First-principles data

| formula | space group | method | volumetric mass density [g/cm3] |
|---|---|---|---|
| RbFeO₂ | Ima2 | r2SCAN+U+rVV10 | 4.30 |